r2SCAN molecular dynamics predicts that one impact of a neutral 25 eV Kr atom on Mo(110), with half a layer of O in threefold hollows (2×1) (incident along the normal, aimed at a point 0.1 Å from the highest Mo atom, on a line that passes 1.77 Å from O 1.1 Å above the top and 1.78 Å from O 1.1 Å above the top, slab at 0 K) (remark: not checked against measurements; one trajectory, not a mean) has a final translational energy E_f of scattered Kr of 3.21 eV, a ratio of outgoing to incoming kinetic energy for scattered krypton of 12.9 %, a polar emission angle of reflected krypton, measured from the target normal of 35 deg and a scattering angle of reflected Kr relative to the incident direction of 145 deg.